First-principles data

Within vdW-DF3-opt2, ordered SrPb2Te1.5Se1.5 (space group C2/m) (remark: doubtful: it includes the strain energy of another functional's geometry) is found to have an energy relative to the composition-weighted average of SrPb2Te3 and SrPb2Se3 in their P-3m1 forms of 20.58 meV/atom. SrPb2Te2Se (space group C2/m) was studied in vdW-DF3-opt2 (remark: doubtful: it includes the strain energy of another functional's geometry), where its energy relative to the composition-weighted average of SrPb2Te3 and SrPb2Se3 in their P-3m1 forms equals 4.878 meV/atom.